1. 4H-SiC (P63mc), Ni on C's site, 4H polytype, quasi-cubic (k) C site, charge +2, Ni relaxed off the site, like an interstitial beside a vacancy, no free-carrier scattering, averaged over directions: r2SCAN + T-matrix and Boltzmann transport (remark: this method missed its lab check on dopants that give free carriers; the defect's scattering is probably a little low; rough, as it's largely extrapolated to long waves) lattice thermal conductivity (LTC) with 1 × 10^21 defects/cm^3 at room temperature 49.4 W/(m K)
2. indium gallium zinc oxide (ZnInGaO₄) (R3m, No. 160), yttrium on the indium site, ordered supercell, charge state 0, 1E+20 defects/cc, isotropic average: HSE06 (partly with r2SCAN force constants) + T-matrix and Boltzmann transport (remark: the same calculation in r2SCAN missed its lab check; the real, disordered material conducts heat much less well) lattice thermal conductivity at room temperature with defect scattering from the mass difference only 25.1 W/(m K), lattice thermal conductivity at room temperature with defect scattering from force-constant changes only 24.6 W/(m K)